DFT results

According to HSE06, the (10-10) surface plane of Pd3Au3Ga2 (P-62m) (18.3 Å film) (remark: doubtful: it includes the strain energy of another functional's geometry) has a surface energy of 1.2 J/m2.

At the r²SCAN level, Cd-site Bi in stannite Cu2CdGeSe4 (I-42m) (1 in 5) shows a net spin moment of the cell of 0.926 μB and a largest spin moment on one atom of 0.208 μB.

At the LDA level, Ti6Al2O (P-3m1) (remark: doubtful: it includes the strain energy of another functional's geometry) shows a formation energy of -1.0 eV/atom.

According to PBEsol, the (11-20) surface plane of Np2NSb (R-3m) (5.0 Å film) (remark: doubtful: the result may have an error that comes from the set-up or the analysis) has a largest spin moment on one atom of 3.105 μB.

According to PBEsol, the (010) surface plane of Ti6RuCu5 (Cmm2) (6.5 Å film) has a density of states within about 0.2 eV of the Fermi level of 0.826 states/eV per atom.

At the r²SCAN level, Zr6IrSb2 (P-62m) shows a formation energy of -0.8 eV/atom.

At the HSE06 level, Hf substituting for Sc in ScMnAsO (P4/nmm) (1 in 8) (remark: doubtful: it includes the strain energy of another functional's geometry) shows a substitution energy of 0.7 eV.

According to TM, HfTiAuN (Cmcm) has a density of states within about 0.2 eV of the Fermi level of 0.318 states/eV per atom.

According to HSE06, Hf2AsP (R3m) (remark: doubtful: it includes the strain energy of another functional's geometry) has a formation energy of -1.3 eV/atom.

At the r²SCAN level, neutral antisite Ta on the Fe sublattice in Mg2FeTaO6 (R3) (40-atom cell, from the pure elements) (remark: not the ground state; doubtful) shows a formation energy of -3.2 eV.

At the HISS level, the (100) surface plane of Au6In2Sn (C2/m) (4.3 Å film) (remark: doubtful: it includes the strain energy of another functional's geometry) shows a surface energy of 0.7 J/m2.

At the PBEsol level, Ti-site W (site 4 of 5) in Ti5VC2N4 (Cm) (1 in 15) shows a substitution energy of 3.4 eV.

At the HSE12s level, NbW (Amm2) (remark: doubtful) shows a density of states within about 0.2 eV of the Fermi level of 0.719 states/eV per atom.

According to HSE06, the (11-20) surface of NaF3 (R-3m) (3.7 Å film) has a mean distance to the nearest neighbour of 1.805 Å, a distance between the film's outermost nuclei of 2.074 Å and a shortest distance between two atoms of 1.674 Å.

According to PBEsol, the (10-10) surface plane of W6Ag (R-3) (6.9 Å film) has a work function of 4.7 eV.

According to HSE12s, a neutral Ba vacancy defect (next to 3 N) in Ba6PN2 (P-1) (36-atom cell) has a density of states within about 0.4 eV of the Fermi level of 0.369 states/eV per atom.

According to PET-OMAD-S (machine-learned potential), Mg5In6Al (Immm) has a bulk modulus of 43 GPa.

At the r2SCAN+D3(BJ) level, Br substituting for Se (site 2 of 2) in 4Hb-TaSe2 (P63/mmc) (1 in 32) (remark: doubtful: the cells may differ in a second way, such as a distortion that only some of them made, so their differences needn't come from the stated change) shows a mean distance from the doped site to its 3 nearest neighbours of 2.723 Å.

According to SG4, neutral antisite S on the Pd sublattice in LaPd3S4 (Pm-3n) (32-atom cell, from the pure elements) has a formation energy of 1.5 eV.

According to TM, Ta-site Zr in TaCoSi (F-43m) (1 in 8) has a calculated widest gap near the Fermi level of 1.155 eV and a calculated gap between filled and empty levels of 0.000 eV.

According to PBEsol+DMFT, Co-site Ni in SrVCoP2 (I-4m2) (1 in 5) has a largest lasting moment of a d shell in the paramagnet of 0.683 μB and a largest instantaneous moment of a d shell of 1.984 μB.

At the PBEsol level, the (100) surface plane of Zn3SSeTe (Imm2) (8.1 Å film) shows a calculated smallest direct gap of 1.555 eV.

At the r²SCAN level, Al-site Ga (12-fold site) in Y2PdCuAl4 (Amm2) (1 in 16) shows a density of states within about 0.4 eV of the Fermi level of 0.305 states/eV per atom.

According to r²SCAN, Co-site Al (site 3 of 3) in Co3Pt2Pd2Ni (P-4m2) (1 in 12) (remark: doubtful) has a density of states within about 0.4 eV of the Fermi level of 0.810 states/eV per atom.